First-principles data

crystal  symmetry  case  method  net magnetization [μB/atom]
tetragonal AlCu<sub>2</sub>AgO<sub>4</sub>  No. 121  -  r2SCAN meta-GGA  0.25
Sr2MnSnO6  I4/m  +2.4% biaxial strain in the (001) plane  r2SCAN+rVV10  0.30